Calculated properties

r2SCAN meta-GGA gives Gd$_{3}$TcO$_{7}$ [Cmcm, orthorhombic] an enthalpy of formation of -3.10 eV per atom.
r2SCAN meta-GGA gives NaSrYH$_{6}$ [P3, trigonal] a net magnetization of 0.00 Bohr magnetons per atom.
DFT (PBEsol) predicts that Er$_{3}$Fe$_{2}$Si$_{3}$ [Cmcm, orthorhombic] has a D$_{calc}$ of 8.44 g/cm3, an E$_{hull}$ (compound itself excluded from the hull) of 10 meV/atom and a density of states at the Fermi level of 0.50 per eV per atom.
r2SCAN+rVV10 gives In4Ge3O12 [P-1] a theoretical electronic band gap of 1.65 eV.
r2SCAN meta-GGA predicts that MnCo5Al4 [R-3m] (remark: the magnetic order is undecided) has a maximum local magnetic moment of 3.23 μB, a magnetic polarization J of 0.00 T, an absolute spin polarisation at the Fermi level of 0.00 % and an E(lowest non-FM order) − E(FM) of -3 meV per magnetic atom.
r2SCAN+U gives Li$_{5}$Cu$_{2}$Fe$_{5}$O$_{12}$ [C2, monoclinic] a maximum local magnetic moment of 3.97 μB, a magnetic polarization J of 0.00 T and an E(lowest non-FM order) − E(FM) of -56 meV per magnetic atom.
r2SCAN meta-GGA predicts that YFe2Al [Pmma] (remark: not an altermagnet) has a current spin polarization along the optimal direction of 0.00 %, a max. AM spin splitting of 0.00 eV and an average AM spin splitting of 0.000 eV.
PBEsol+DMFT at 600 K with a fixed double counting, paramagnetic predicts that Fe$_{6}$Si$_{2}$B [P$\bar{6}$2m, hexagonal] has a gap in the paramagnetic DMFT spectral function of 0.0 eV, a largest single-axis instantaneous local moment from dynamical mean-field theory of 2.15 μB and a maximum persistent local moment μ$_{loc}$ (one Cartesian component, paramagnetic DMFT) of 1.54 μB.
r2SCAN meta-GGA predicts that LaCoSn$_{2}$ [Cmcm, orthorhombic] (NM calculation) has an enthalpy of formation of -0.49 eV per atom.
r2SCAN meta-GGA gives Cu3Au-type NiPt$_{3}$ a maximum local magnetic moment of 1.08 μB, a magnetic polarization J of 0.00 T, an absolute spin polarisation at the Fermi level of 0.00 % and an E(lowest non-FM order) − E(FM) of -24 meV per magnetic atom.
r2SCAN+rVV10 gives Pb$_{3}$SnTe$_{4}$ [R$\bar{3}$m, rhombohedral] an atomic volume of 33.6 Å^3/atom.
r2SCAN+rVV10 gives Cu$_{2}$BeI$_{4}$ [I$\bar{4}$2m, tetragonal] an atomic volume of 28.8 Å^3/atom.
HSE06 hybrid DFT predicts that NaLiCdO$_{2}$ [P3m1, trigonal] has a theoretical electronic band gap of 2.64 eV.
r2SCAN meta-GGA gives Ca4Ga3Ge [Pmm2] an atomic volume of 25.9 Å^3/atom.
spin-polarised G₀W₀@HSE06 (with r2SCAN+U's spin-orbit coupling added) gives Ba$_{3}$Fe$_{2}$O$_{6}$ [I4/mmm, tetragonal] a conduction band edge spin splitting (HSE06+G0W0 with SOC) of 0.00 eV, a fundamental gap from one-shot GW on top of HSE06 including spin–orbit effects of 3.48 eV and a separation between the CBM and the lowest empty d state in spin-orbit-corrected one-shot GW starting from HSE06 of 0.00 eV.
r2SCAN meta-GGA predicts that the (110) facet of Ba$_{3}$CrO$_{6}$ [Cmc2$_{1}$, orthorhombic] (NM calculation) has a surface energy σ of 0.25 J m⁻².
r2SCAN meta-GGA gives LuMn$_{2}$Ge$_{2}$ [I4/mmm, tetragonal] an enthalpy of formation of -0.50 eV per atom.
r2SCAN meta-GGA gives Zr2S [Pnnm] a theoretical electronic band gap of 0.00 eV.
r2SCAN meta-GGA gives K$_{3}$NS$_{2}$O$_{6}$·H$_{2}$O [P$\bar{1}$, triclinic] a modulus of rigidity of 13 GPa and a Young's modulus (Y) of 34 GPa.
r2SCAN meta-GGA gives PtIrO4 [Cmmm] a D$_{calc}$ of 11.56 g/cm3, an E$_{hull}$ (compound itself excluded from the hull) of 29 meV/atom, a cohesive energy of 4.79 eV per atom and a density of states at the Fermi level of 0.32 per eV per atom.
r2SCAN+U predicts that Mg4VO5 [R-3m] has a D$_{calc}$ of 4.01 g/cm3 and an E$_{hull}$ (compound itself excluded from the hull) of 0 meV/atom.
r2SCAN meta-GGA predicts that Zr2Ir [I4/mcm] has a H$_{2}$ mass uptake (step 1) of 0.18 %.
r2SCAN meta-GGA predicts that the (11$\bar{2}$2) facet of Zr$_{5}$ZnSn$_{3}$ [P6$_{3}$/mcm, hexagonal] has a vacuum work function of 3.92 eV.
r2SCAN meta-GGA predicts that antiperovskite rubidium auride oxide has a bulk modulus of 18 GPa.